{"compound": "clean c-TaN(100), distorted", "system": "reaction HfCl4 → HfCl3* + Cl* at a full inhibitor layer of bis(dimethylamino)dimethylsilane (bound by SiMe2(NMe2)2 → SiC4H12N* + C2H6N*; 1.3 per nm²), supercell area of 1.54 nm²", "method": "r2SCAN+rVV10", "remark": "the ideal slab's distortion is peculiar to this cell", "reacting Hf-Cl distance at the transition state [Å]": 3.77, "reacting Hf-N distance at the transition state [Å]": 2.03, "reacting Cl-Ta distance at the transition state [Å]": 3.03}